We ran r²SCAN on Tl5NpO6 (#12) and found that its calculated minimum direct band gap with spin-orbit coupling is 0.87 eV.
We ran r2SCAN+rVV10 on Cs2LiAcCl6 (Fm-3m) and found that its calculated minimum direct band gap with spin-orbit coupling is 5.91 eV.
When Sc2SnSe4 (#63) is calculated with r²SCAN, the calculated minimum direct band gap with spin-orbit coupling is 1.13 eV.
When KBa2PaO5 (#71) is calculated with r²SCAN, the calculated minimum direct band gap with spin-orbit coupling is 3.24 eV.
We ran r²SCAN on CaBi2SnO6 (R3) and found that its calculated minimum direct band gap with spin-orbit coupling is 3.08 eV.
When Sr2YBiO6 (#225) is calculated with r²SCAN, the calculated minimum direct band gap with spin-orbit coupling is 3.11 eV.
When Tl2TiI2Cl4 (#139) is calculated with r2SCAN+rVV10, the calculated minimum direct band gap with spin-orbit coupling is 1.32 eV.
We ran r²SCAN on K3Sr2TaO6 (#12) and found that its calculated minimum direct band gap with spin-orbit coupling is 4.21 eV.
When ThS3 (#63) is calculated with r2SCAN+rVV10, the calculated minimum direct band gap with spin-orbit coupling is 2.13 eV.
When CsPbGaTe3 (#63) is calculated with r2SCAN+rVV10, the calculated minimum direct band gap with spin-orbit coupling is 0.40 eV.
We ran r²SCAN on Rb2ZnPt2O6 (C2/m) and found that its calculated minimum direct band gap with spin-orbit coupling is 2.35 eV.
We ran r2SCAN+rVV10 on SnAs2Te4 (#166) and found that its calculated minimum direct band gap with spin-orbit coupling is 0.29 eV.
We ran r2SCAN+rVV10 on NaPbZnCl5 (#15) and found that its calculated minimum direct band gap with spin-orbit coupling is 3.34 eV.
When In3HfF7 (Cm) is calculated with r²SCAN, the calculated minimum direct band gap with spin-orbit coupling is 3.09 eV.
When Sr2ZnSb2 (#36) is calculated with r2SCAN+rVV10, the calculated minimum direct band gap with spin-orbit coupling is 0.67 eV.
We ran r2SCAN+rVV10 on CsTl2Sb2Cl9 (P-3m1) and found that its calculated minimum direct band gap with spin-orbit coupling is 2.19 eV.
We ran r²SCAN on Bi3BS6 (#36) and found that its calculated minimum direct band gap with spin-orbit coupling is 1.19 eV.
We ran r2SCAN+rVV10 on Ba6As3IBr2 (#12) and found that its calculated minimum direct band gap with spin-orbit coupling is 1.32 eV.
When Cs4TlF5 (I4) is calculated with r²SCAN, the calculated minimum direct band gap with spin-orbit coupling is 4.81 eV.
When Rb3TeS2 (#189) is calculated with r2SCAN+rVV10, the calculated minimum direct band gap with spin-orbit coupling is 1.18 eV.
We ran r2SCAN+rVV10 on TlCuHfTe2Se (#63) and found that its calculated minimum direct band gap with spin-orbit coupling is 0.17 eV.
When GeNTe (#12) is calculated with r2SCAN+rVV10, the calculated minimum direct band gap with spin-orbit coupling is 0.48 eV.
When Rb2NaTlBr6 (P21/c) is calculated with r2SCAN+rVV10, the calculated minimum direct band gap with spin-orbit coupling is 1.81 eV.
We ran r²SCAN on TlHPO3 (P21/c) and found that its calculated minimum direct band gap with spin-orbit coupling is 3.56 eV.
We ran r2SCAN+rVV10 on Ag2ZrI8 (#12) and found that its calculated minimum direct band gap with spin-orbit coupling is 1.17 eV.
We ran r2SCAN+rVV10 on HgCdGeSe4 (#82) and found that its calculated minimum direct band gap with spin-orbit coupling is 0.89 eV.
When K3La2AcS6 (C2/m) is calculated with r2SCAN+rVV10, the calculated minimum direct band gap with spin-orbit coupling is 3.08 eV.
We ran r2SCAN+rVV10 on CsRbThCl6 (#163) and found that its calculated minimum direct band gap with spin-orbit coupling is 5.23 eV.
When AuCl5 (#63) is calculated with r2SCAN+rVV10, the calculated minimum direct band gap with spin-orbit coupling is 0.91 eV.
When Li6HfTi2N6 (#147) is calculated with r²SCAN, the calculated minimum direct band gap with spin-orbit coupling is 2.49 eV.
When Ac2O2(CN2) (#164) is calculated with r²SCAN, the calculated minimum direct band gap with spin-orbit coupling is 3.75 eV.
When Tl2B2Se7 (C2/c) is calculated with r2SCAN+rVV10, the calculated minimum direct band gap with spin-orbit coupling is 1.49 eV.